| Formula | Space group | Method | Principal EFG component Vzz at the Fr site [×10²¹ V/m²] | ηQ(Fr) |
|---|---|---|---|---|
| FrOH·H2O | Cmc2_1 | DFT (r2SCAN) | -5.41 | 0.76 |